Computed values

OFR2 gives Ti$_3$Zr$_3$N [#1] (external pressure of 6 GPa) an electronic density of states near the Fermi level (within about 0.2 eV) of 0.948 states/eV per atom.
PET-OMat-S (machine-learned potential) predicts that Cr$_3$V$_5$ [#123] (ε = +2% along [110], all other strain components zero) has an energy difference ΔE with respect to the unstrained lattice of 3.669 meV/atom and a uniaxial stress (tension positive) of 4.561 GPa.
BEEF-vdW gives CuCo$_4$ [#166] a calculated VBM–CBM gap of 0.00 eV.
LDA gives Co$_3$NiSi$_8$ [#65] (under biaxial strain of -1.6% in the (001) plane) an average volume per atom of 12.0 Å³/atom.
r2SCAN gives Ga$_4$RhLa$_2$Ge$_2$ [#139] an E$_{form}$ of -0.73 eV atom⁻¹.
SevenNet-0 (machine-learned potential) predicts that AuBaO$_2$ [#65] has a lowest ω$_{opt}$(Γ) (< 0 if imaginary) of 19.85 cm⁻¹.
r2SCAN gives LiRbGeF$_6$ [#149] an average volume per atom of 15.3 Å³/atom.
LAK predicts that Pd$_2$CaSrO$_6$ [#38] (-0.8% uniaxial strain parallel to [010]) has a calculated VBM–CBM gap of 1.08 eV.
HSE06 predicts that MoTa [#227] (with the lattice vectors of WMo) has a K$_0$ of 305 GPa.
MACE-MPA-0 (machine-learned potential) gives Pb2GeMgTe4 [Cmmm] (at 4 GPa) an average volume per atom of 29.2 Å³/atom.
r2SCAN+SOC predicts that Hf2Pd3Au4 [C2/m] (remark: doubtful: it includes the strain energy of another functional's geometry) has an E$_{form}$ of -0.65 eV atom⁻¹.
PBEsol gives Fe4PtPd [F-43m] (+2% uniaxial strain along [001], other dimensions held) an electronic density of states near the Fermi level (within about 0.2 eV) of 0.748 states/eV per atom, a degree of spin polarisation around E$_F$ of -6.09 %, a highest spin moment of any atom of 2.309 μ_B, a MAE (positive for easy axis) of 0.081 meV/atom, a magnetocrystalline anisotropy constant K (K > 0 for an easy axis) of 1.043 MJ/m³ and an orbital moment of the most magnetic element of 0.038 μ_B.
vdW-DF gives Zn$_4$NbSc [#216] a calculated VBM–CBM gap of 0.00 eV.
PBEsol gives CrLi$_3$H$_6$ [#12] a highest spin moment of any atom of 2.812 μ_B.
r2SCAN gives Cd4HgS4Te [Imm2] a calculated VBM–CBM gap of 0.65 eV.
PBEsol gives SnZrPb$_2$O$_6$ [#25] (under biaxial strain of +2% in the (001) plane, other dimensions fixed) (remark: doubtful) a directionally averaged hole effective mass (harmonic mean) of 1.747 m_e.
PBEsol gives indium tantalate (InTaO$_4$) [#63] a conduction-band effective mass of 0.58 m_e.
HSE06 gives LiNbO3-type zinc metatitanate (+2.25% [0001]/[1$\bar{1}$00] shear strain) a ⟨d$_{NN}$⟩ of 1.883 angstrom, a shortest Ti nearest-neighbour distance of 1.845 angstrom and a distance from titanium to the furthest atom in its first coordination sphere of 1.857 angstrom.
r2SCAN predicts that NbNO$_5$ [#129] has a directionally averaged hole effective mass (harmonic mean) of 2.114 m_e, an arithmetic mean of the Voigt and Reuss shear moduli of 77.17 GPa, an isotropic Young's modulus in the Voigt–Reuss–Hill (VRH) scheme of 196.9 GPa, an elastic tensor component C$_{11}$ of 398.3 GPa and an elastic tensor component C$_{12}$ of 93.71 GPa.
HSE06+D3 gives orthorhombic silicon disulfide (under biaxial strain of -4.5% in the (010) plane) a photon energy at which the absorption coefficient reaches 10 μm⁻¹ of 5.193 eV, a power reflection coefficient at 589 nm of 12.10 %, an index of refraction n for 589 nm light of 2.067, a k (589 nm) of 0.000, an index of refraction n for 193 nm light of 2.791 and a k (193 nm) of 0.324.
PBEsol gives Mg2BeZn2Te5 [I-4m2] (-1.6% uniaxial strain along [110]) an average volume per atom of 28.6 Å³/atom.
WC gives Bi$_2$CaO$_6$ [#162] an elastic tensor component C$_{33}$ of 78.70 GPa, an elastic tensor component C$_{44}$ of 39.83 GPa, a ν$_{VRH}$ of 0.293, a polycrystalline P-wave velocity of 4.413 km/s, a polycrystalline shear wave velocity of 2.389 km/s and a Θ$_D$ (elastic) of 321.7 K.
SevenNet-l3i5 (machine-learned potential) gives CrSrO$_2$ [#123] (under biaxial strain of +2% in the (100) plane) an average volume per atom of 14.8 Å³/atom.
SevenNet-0 (machine-learned potential) gives PdMn$_2$Hf$_3$ [#123] an E$_{form}$ of -0.42 eV atom⁻¹.